Simulation summary

[r2SCAN + spin-orbit coupling + Boltzmann transport with a constant relaxation time] ThSi2-type Si2Y (I4_1/amd), at the r2SCAN equilibrium geometry (remark: the same calculation in r2SCAN missed its lab check on Hall coefficients for a constant mean free path): ordinary RH (B ∥ a, B → 0, 295 K) = -0.245 ×10⁻¹⁰ m³/C, 295 K low-field ordinary Hall coefficient (B along c, electrons negative, holes positive) = -3.56 ×10⁻¹⁰ m³/C, ordinary Hall coefficient R0 in the weak-field limit at 295 K, averaged over directions (negative for electron-like carriers) = -1.35 ×10⁻¹⁰ m³/C
[r2SCAN + Boltzmann transport with a constant mean free path] LaNiOP (P4/nmm), at the r2SCAN equilibrium geometry (remark: this method missed its lab check; a component's sign depends on the scattering that is assumed; the bands' parts of the mean Hall coefficient nearly cancel, so unequal scattering could change even its sign; so anisotropic that a polycrystal's value can lie far from the mean; numerically unsure, as it hardly conducts in one direction): ordinary RH (B ∥ a, B → 0, 295 K) = 0.097 ×10⁻¹⁰ m³/C, 295 K low-field ordinary Hall coefficient (B along c, electrons negative, holes positive) = -0.937 ×10⁻¹⁰ m³/C, ordinary Hall coefficient R0 in the weak-field limit at 295 K, averaged over directions (negative for electron-like carriers) = -0.248 ×10⁻¹⁰ m³/C
[r2SCAN + Boltzmann transport with a constant mean free path] Hg2Pt (P4/mmm), at the r2SCAN equilibrium geometry (remark: this method missed its lab check; the lattice has imaginary phonons at 295 K in one or more functionals; the mean Hall coefficient's sign depends on the scattering that is assumed; the bands' parts of the mean Hall coefficient nearly cancel, so unequal scattering could change even its sign): ordinary RH (B ∥ a, B → 0, 295 K) = 0.623 ×10⁻¹⁰ m³/C, 295 K low-field ordinary Hall coefficient (B along c, electrons negative, holes positive) = 0.551 ×10⁻¹⁰ m³/C, ordinary Hall coefficient R0 in the weak-field limit at 295 K, averaged over directions (negative for electron-like carriers) = 0.599 ×10⁻¹⁰ m³/C
[r2SCAN + spin-orbit coupling + Boltzmann transport with a constant relaxation time] SrTl (Pm-3m), at the r2SCAN equilibrium geometry (remark: the same calculation in r2SCAN missed its lab check on Hall coefficients for a constant mean free path): weak-field ordinary Hall coefficient at 295 K = 0.106 ×10⁻¹⁰ m³/C
[r2SCAN + Boltzmann transport with a constant mean free path] AuGeLa (P6_3mc), at the r2SCAN equilibrium geometry (remark: this method missed its lab check; the mean Hall coefficient's sign depends on the scattering that is assumed; the bands' parts of the mean Hall coefficient nearly cancel, so unequal scattering could change even its sign; so anisotropic that a polycrystal's value can lie far from the mean): ordinary RH (B ∥ a, B → 0, 295 K) = -14.8 ×10⁻¹⁰ m³/C, 295 K low-field ordinary Hall coefficient (B along c, electrons negative, holes positive) = -2.28 ×10⁻¹⁰ m³/C, ordinary Hall coefficient R0 in the weak-field limit at 295 K, averaged over directions (negative for electron-like carriers) = -10.6 ×10⁻¹⁰ m³/C
[r2SCAN + Boltzmann transport with a constant mean free path] AuCu3-type MgPd3, at the r2SCAN equilibrium geometry (remark: this method missed its lab check; the bands' parts of the mean Hall coefficient nearly cancel, so unequal scattering could change even its sign): weak-field ordinary Hall coefficient at 295 K = -0.235 ×10⁻¹⁰ m³/C
[PBEsol + Boltzmann transport with a constant mean free path] CaP2Pd2 (I4/mmm), at the r2SCAN equilibrium geometry (remark: the same calculation in r2SCAN missed its lab check; the mean Hall coefficient's sign depends on the scattering that is assumed): ordinary RH (B ∥ a, B → 0, 295 K) = -0.027 ×10⁻¹⁰ m³/C, 295 K low-field ordinary Hall coefficient (B along c, electrons negative, holes positive) = 0.481 ×10⁻¹⁰ m³/C, ordinary Hall coefficient R0 in the weak-field limit at 295 K, averaged over directions (negative for electron-like carriers) = 0.143 ×10⁻¹⁰ m³/C
[r2SCAN + spin-orbit coupling + Boltzmann transport with a constant mean free path] epsilon-NTa (P-62m), at the r2SCAN equilibrium geometry (remark: the same calculation in r2SCAN missed its lab check; the mean Hall coefficient's sign depends on the scattering that is assumed): ordinary RH (B ∥ a, B → 0, 295 K) = -0.543 ×10⁻¹⁰ m³/C, 295 K low-field ordinary Hall coefficient (B along c, electrons negative, holes positive) = -3.18 ×10⁻¹⁰ m³/C, ordinary Hall coefficient R0 in the weak-field limit at 295 K, averaged over directions (negative for electron-like carriers) = -1.42 ×10⁻¹⁰ m³/C
[PBEsol + Boltzmann transport with electron-phonon scattering] AlB2-type VB2 (P6/mmm) (remark: the same calculation in r2SCAN missed its lab check on Hall coefficients for a constant mean free path): ordinary RH (B ∥ a, B → 0, 295 K) = -0.273 ×10⁻¹⁰ m³/C, 295 K low-field ordinary Hall coefficient (B along c, electrons negative, holes positive) = -0.524 ×10⁻¹⁰ m³/C, ordinary Hall coefficient R0 in the weak-field limit at 295 K, averaged over directions (negative for electron-like carriers) = -0.356 ×10⁻¹⁰ m³/C, μ_Hall (295 K, e-ph scattering only, from direction-averaged quantities) = 4.9 cm2/V·s
[r2SCAN + spin-orbit coupling + Boltzmann transport with a constant mean free path] Au3KSn3 (Pmmn), crystal structure from r²SCAN, cell edges a, b, c in order of increasing length (remark: the same calculation in r2SCAN missed its lab check): ordinary RH (B ∥ a, B → 0, 295 K) = 0.876 ×10⁻¹⁰ m³/C, ordinary RH at 295 K (H ∥ b, low-field limit, negative if electron-like) = -2.07 ×10⁻¹⁰ m³/C, 295 K low-field ordinary Hall coefficient (B along c, electrons negative, holes positive) = -1.22 ×10⁻¹⁰ m³/C, ordinary Hall coefficient R0 in the weak-field limit at 295 K, averaged over directions (negative for electron-like carriers) = -0.805 ×10⁻¹⁰ m³/C
[LAK + Boltzmann transport with a constant mean free path] La2Te5 (Cmcm), r2SCAN-optimized geometry with lattice parameters a < c < b (remark: the same calculation in r2SCAN missed its lab check; without dispersion, so weakly bound layers or chains may lie too far apart; the mean Hall coefficient's sign depends on the scattering that is assumed; may not be converged; so anisotropic that a polycrystal's value can lie far from the mean; numerically unsure, as it hardly conducts in one direction): ordinary RH (B ∥ a, B → 0, 295 K) = 28.6 ×10⁻¹⁰ m³/C, ordinary RH at 295 K (H ∥ b, low-field limit, negative if electron-like) = 0.121 ×10⁻¹⁰ m³/C, 295 K low-field ordinary Hall coefficient (B along c, electrons negative, holes positive) = -8.52 ×10⁻¹⁰ m³/C, ordinary Hall coefficient R0 in the weak-field limit at 295 K, averaged over directions (negative for electron-like carriers) = 6.72 ×10⁻¹⁰ m³/C
[r2SCAN + spin-orbit coupling + Boltzmann transport with a constant mean free path] Ni2SeTaTe (Pnma), at the r2SCAN equilibrium geometry, lattice constants ordered b < a < c (remark: the same calculation in r2SCAN missed its lab check; without dispersion, so weakly bound layers or chains may lie too far apart; a component's sign depends on the scattering that is assumed; so anisotropic that a polycrystal's value can lie far from the mean; numerically unsure, as it hardly conducts in one direction): ordinary RH (B ∥ a, B → 0, 295 K) = 3.52 ×10⁻¹⁰ m³/C, ordinary RH at 295 K (H ∥ b, low-field limit, negative if electron-like) = 0.627 ×10⁻¹⁰ m³/C, 295 K low-field ordinary Hall coefficient (B along c, electrons negative, holes positive) = 5.81 ×10⁻¹⁰ m³/C, ordinary Hall coefficient R0 in the weak-field limit at 295 K, averaged over directions (negative for electron-like carriers) = 3.32 ×10⁻¹⁰ m³/C
[PBEsol + Boltzmann transport with a constant relaxation time] Ni4ScSn (F-43m), at the r2SCAN equilibrium geometry (remark: the same calculation in r2SCAN missed its lab check on Hall coefficients for a constant mean free path): weak-field ordinary Hall coefficient at 295 K = 1.90 ×10⁻¹⁰ m³/C
[r2SCAN + spin-orbit coupling + Boltzmann transport with a constant relaxation time] As2Zr (Pnma), at the r2SCAN equilibrium geometry, lattice constants ordered b < a < c (remark: the same calculation in r2SCAN missed its lab check on Hall coefficients for a constant mean free path; the mean Hall coefficient's sign depends on the scattering that is assumed; so anisotropic that a polycrystal's value can lie far from the mean): ordinary RH (B ∥ a, B → 0, 295 K) = 47.6 ×10⁻¹⁰ m³/C, ordinary RH at 295 K (H ∥ b, low-field limit, negative if electron-like) = -32.1 ×10⁻¹⁰ m³/C, 295 K low-field ordinary Hall coefficient (B along c, electrons negative, holes positive) = 6.61 ×10⁻¹⁰ m³/C, ordinary Hall coefficient R0 in the weak-field limit at 295 K, averaged over directions (negative for electron-like carriers) = 7.38 ×10⁻¹⁰ m³/C
[LAK + Boltzmann transport with a constant relaxation time] Pd5CdP (P4/mmm), r2SCAN structure (remark: the same calculation in r2SCAN missed its lab check on Hall coefficients for a constant mean free path; the mean Hall coefficient's sign depends on the scattering that is assumed): ordinary RH (B ∥ a, B → 0, 295 K) = 0.841 ×10⁻¹⁰ m³/C, 295 K low-field ordinary Hall coefficient (B along c, electrons negative, holes positive) = -1.47 ×10⁻¹⁰ m³/C, ordinary Hall coefficient R0 in the weak-field limit at 295 K, averaged over directions (negative for electron-like carriers) = 0.072 ×10⁻¹⁰ m³/C
[r2SCAN + Boltzmann transport with electron-phonon scattering] CuAl2-type NiZr2 (remark: this method missed its lab check on Hall coefficients for a constant mean free path): ordinary RH (B ∥ a, B → 0, 295 K) = 2.60 ×10⁻¹⁰ m³/C, 295 K low-field ordinary Hall coefficient (B along c, electrons negative, holes positive) = -3.32 ×10⁻¹⁰ m³/C, ordinary Hall coefficient R0 in the weak-field limit at 295 K, averaged over directions (negative for electron-like carriers) = 0.624 ×10⁻¹⁰ m³/C, μ_Hall (295 K, e-ph scattering only, from direction-averaged quantities) = 0.76 cm2/V·s
[LAK + Boltzmann transport with a constant mean free path] LaNiP (P6_3/mmc), at the r2SCAN equilibrium geometry (remark: the same calculation in r2SCAN missed its lab check; so anisotropic that a polycrystal's value can lie far from the mean): ordinary RH (B ∥ a, B → 0, 295 K) = -0.923 ×10⁻¹⁰ m³/C, 295 K low-field ordinary Hall coefficient (B along c, electrons negative, holes positive) = 0.328 ×10⁻¹⁰ m³/C, ordinary Hall coefficient R0 in the weak-field limit at 295 K, averaged over directions (negative for electron-like carriers) = -0.506 ×10⁻¹⁰ m³/C
[r2SCAN + Boltzmann transport with a constant mean free path] Ni2Si2Zr (I4/mmm), at the r2SCAN equilibrium geometry (remark: this method missed its lab check): ordinary RH (B ∥ a, B → 0, 295 K) = 0.996 ×10⁻¹⁰ m³/C, 295 K low-field ordinary Hall coefficient (B along c, electrons negative, holes positive) = 0.179 ×10⁻¹⁰ m³/C, ordinary Hall coefficient R0 in the weak-field limit at 295 K, averaged over directions (negative for electron-like carriers) = 0.724 ×10⁻¹⁰ m³/C
[r2SCAN + spin-orbit coupling + Boltzmann transport with a constant relaxation time] PtSbS (P213), r2SCAN structure (remark: the same calculation in r2SCAN missed its lab check on Hall coefficients for a constant mean free path; the mean Hall coefficient's sign depends on the scattering that is assumed): weak-field ordinary Hall coefficient at 295 K = -9.22 ×10⁻¹⁰ m³/C
[LAK + Boltzmann transport with a constant relaxation time] ordered Mg0.625Hg0.375 (P6_3/mcm), at the r2SCAN equilibrium geometry (remark: the same calculation in r2SCAN missed its lab check on Hall coefficients for a constant mean free path): ordinary RH (B ∥ a, B → 0, 295 K) = 4.51 ×10⁻¹⁰ m³/C, 295 K low-field ordinary Hall coefficient (B along c, electrons negative, holes positive) = 4.54 ×10⁻¹⁰ m³/C, ordinary Hall coefficient R0 in the weak-field limit at 295 K, averaged over directions (negative for electron-like carriers) = 4.52 ×10⁻¹⁰ m³/C
[PBEsol + Boltzmann transport with a constant relaxation time] CaLiPb (P-6m2), at the r2SCAN equilibrium geometry (remark: the same calculation in r2SCAN missed its lab check on Hall coefficients for a constant mean free path): ordinary RH (B ∥ a, B → 0, 295 K) = 18.7 ×10⁻¹⁰ m³/C, 295 K low-field ordinary Hall coefficient (B along c, electrons negative, holes positive) = 18.9 ×10⁻¹⁰ m³/C, ordinary Hall coefficient R0 in the weak-field limit at 295 K, averaged over directions (negative for electron-like carriers) = 18.8 ×10⁻¹⁰ m³/C
[LAK + Boltzmann transport with a constant relaxation time] PtScZn (Cmcm), r2SCAN-optimized geometry with lattice parameters a < c < b (remark: the same calculation in r2SCAN missed its lab check on Hall coefficients for a constant mean free path; a component's sign depends on the scattering that is assumed): ordinary RH (B ∥ a, B → 0, 295 K) = 0.356 ×10⁻¹⁰ m³/C, ordinary RH at 295 K (H ∥ b, low-field limit, negative if electron-like) = 0.597 ×10⁻¹⁰ m³/C, 295 K low-field ordinary Hall coefficient (B along c, electrons negative, holes positive) = -0.502 ×10⁻¹⁰ m³/C, ordinary Hall coefficient R0 in the weak-field limit at 295 K, averaged over directions (negative for electron-like carriers) = 0.150 ×10⁻¹⁰ m³/C
[LAK + Boltzmann transport with a constant relaxation time] Lu4Ru7Ge6 (Im-3m), r2SCAN structure (remark: the same calculation in r2SCAN missed its lab check on Hall coefficients for a constant mean free path; the mean Hall coefficient's sign depends on the scattering that is assumed): weak-field ordinary Hall coefficient at 295 K = -6.76 ×10⁻¹⁰ m³/C
[LAK + Boltzmann transport with a constant mean free path] GaHfPt (P-62c), at the r2SCAN equilibrium geometry (remark: the same calculation in r2SCAN missed its lab check; a component's sign depends on the scattering that is assumed; so anisotropic that a polycrystal's value can lie far from the mean): ordinary RH (B ∥ a, B → 0, 295 K) = -2.40 ×10⁻¹⁰ m³/C, 295 K low-field ordinary Hall coefficient (B along c, electrons negative, holes positive) = -8.38 ×10⁻¹⁰ m³/C, ordinary Hall coefficient R0 in the weak-field limit at 295 K, averaged over directions (negative for electron-like carriers) = -4.39 ×10⁻¹⁰ m³/C